DFT results

formula; space group; case; functional; remark; result; experiment
trigonal ordered GaTe0.25S0.75; P3m1; -; rVV10; -; theoretical energy separation between the highest filled and lowest empty states 0.000 eV; -
ZrAuZn2; Fm-3m; -; DFT-PBEsol; -; cell volume per atom 16.1 Å^3/atom; -
Sn2Cr3Se8; C2/m; neutral Sn vacancy, 26-atom cell; PBEsol+DMFT; -; "maximum PM-phase persistent d-shell moment 3.324 μB; largest instantaneous d-shell moment m_inst 3.544 μB"; -
trigonal Mo4Nb3W2; P-3m1; (10-10) facet, 11.7-Å-thick slab; hybrid DFT (HSE06); -; theoretical electronic band gap 0.00 eV; -
HfZrS2Se2; Cm; sheet, 2 layers; r2SCAN+D3(BJ); -; energy of cleavage 0.36 J/m^2; -
monoclinic PtS3Si; C2/m; -; r2SCAN+rVV10; -; "photon energy at which the absorption coefficient reaches 10 μm⁻¹ 2.610 eV; reflectivity R(λ = 589 nm) 26.68 %; n(589 nm) 3.136; k at 589 nm 0.013; n(193 nm) 2.598; k at 193 nm 1.765"; -
Sr2Ir2CuSi3; Amm2; -; DFT-PBEsol; -; B0 113 GPa; -
Heusler CuRh2Sn; -; (110) facet, 6.5-Å-thick slab; DFT (r2SCAN); -; "average nearest-neighbor distance 2.619 Å; geometric slab thickness excluding atomic radii 4.556 Å; minimum interatomic distance 2.575 Å"; -
trigonal GaO3Si; P-31m; -; DFT (LDA); -; theoretical electronic band gap 3.46 eV; -
Ti2TaSn; P4/mmm; (110) surface, 7.2 Å film; DFT (r2SCAN); -; "average nearest-neighbor distance 2.790 Å; geometric slab thickness excluding atomic radii 5.535 Å; minimum interatomic distance 2.731 Å"; -
cubic Ba2CdO6Po; Fm-3m; N replacing O (N_O), 1 in every 24 substituted; DFT (r2SCAN); -; substitution energy 5.18 eV; -
Na4Zn2FeCuF12; Cm; -; DFT-PBEsol; doubtful; net spin moment 0.25 μB per atom; -
B11 AgTi; -; Zr replacing Ti (Zr_Ti), 1 in every 16 substituted; DFT-PBEsol; -; average DOS within approximately ±0.4 eV of the Fermi level 0.581 states/eV per atom; -
rhombohedral SSeTe2Zn4; R3m; Al replacing Zn (Al_Zn) (next to 3 S and 1 Te), 1 in every 16 substituted; optPBE-vdW; doubtful; substitution energy 0.50 eV; -
monoclinic Hf2Te6V; C2/m; isolated sheet, 1 monolayer; HSE06+D3(BJ); -; theoretical electronic band gap 0.00 eV; -
tetragonal Sc4Zn; I4/mmm; Cd replacing Zn (Cd_Zn), 1 in every 5 substituted; hybrid DFT (HSE06); -; substitution energy 0.32 eV; -
FeAs; -; (001) film, about 9 Å thick; hybrid DFT (HSE06); not the ground state; theoretical electronic band gap 0.00 eV; -
triclinic Mo4S8SrW2; P-1; -; DFT-PBEsol; -; "average DOS within approximately ±0.4 eV of the Fermi level 0.514 states/eV per atom; ΔH_mix relative to SrMo6S8 (R-3) and SrW6S8 (R-3) -5.902 meV per atom"; -
trigonal Al3CuNiPdY3; P3; neutral Ni-on-Al antisite defect (Ni_Al), supercell size: 27 atoms, reference: pure elements; DFT (r2SCAN); -; defect formation energy 1.10 eV; -
monoclinic ClCs5F4; C2/m; neutral F monovacancy (V_F) (site 1 of 2), calculated in a cell of 30 atoms; DFT-PBEsol; -; "cell spin magnetic moment 1 μB; maximum local spin moment 0.023 μB"; -
triclinic Br3CeCs2I3; P1; -; DFT (r2SCAN); -; "density 4.342 g/cm³; average nearest-neighbor distance 3.106 Å; unit cell dimension a 6.722 Å; lattice constant b 8.130 Å; c lattice constant 8.172 Å; nearest-neighbor distance averaged over Br atoms 2.776 Å"; -
orthorhombic AlAsInSb; Pmn21; (100) facet, 15.1-Å-thick slab; DFT (LDA); doubtful: it includes the strain energy of another functional's geometry; surface energy σ 0.60 J/m^2; -
Ti2W2Ru6CoNi5; I-42m; -; PET-OMat-S (machine-learned potential); -; "Hill-averaged shear modulus GH 106.6 GPa; E_Hill 277.9 GPa; ω_max(Γ) of the simulation cell 261.2 cm^-1; ΔH_mix relative to TiWRu3Co3 (P-4m2) and TiWRu3Ni3 (P-4m2) -1.915 meV per atom; Poisson's ratio (Hill) 0.303; longitudinal sound velocity vl (polycrystalline) 5.783 km s⁻¹"; -
Sn2Te5; C2/m; (100) surface, 11.7 Å film; DFT (r2SCAN); -; surface energy σ 0.08 J/m^2; -
rhombohedral AsSe3Tl3; R3m; -; HSE06@PBE; -; theoretical electronic band gap 1.20 eV; band gap 1.3 eV
tetragonal Ni5Sn7; I4mm; Bi replacing Sn (Bi_Sn) (site 3 of 3), 1 in every 21 substituted; HSE03; -; average DOS within approximately ±0.4 eV of the Fermi level 0.354 states/eV per atom; -
Mg3ZnIn4As4Se4; R3m; -; DFT-PBEsol; -; cell volume per atom 26.9 Å^3/atom; -
cubic MnRh2Zr; Fm-3m; neutral Zr monovacancy (V_Zr), supercell size: 32 atoms, reference: pure elements; DFT (r2SCAN); -; defect formation energy 3.79 eV; -
CeO; Fm-3m; (001) surface, 9.8 Å film; HSE03; -; average DOS within approximately ±0.2 eV of the Fermi level 0.741 states/eV per atom; -
trigonal As2O6Ra; P-31m; -; DFT-PBEsol; -; B0 112 GPa; -
triclinic C4CdHgN4S4; P1; neutral interstitial C (C_i), supercell size: 28 atoms, reference: pure elements; SOGGA; doubtful: it includes the strain energy of another functional's geometry; defect formation energy 2.60 eV; -
MgCu2SiSe3Te; Cm; -; DFT-PBEsol; -; average electron effective mass 0.11 m0; -